First-principles data

Compound	Symmetry	Case	Functional	Calculated bandgap [eV]
Y2Co2Cu	Immm	on the lattice of Y2Ir2Cu	AM05	0.00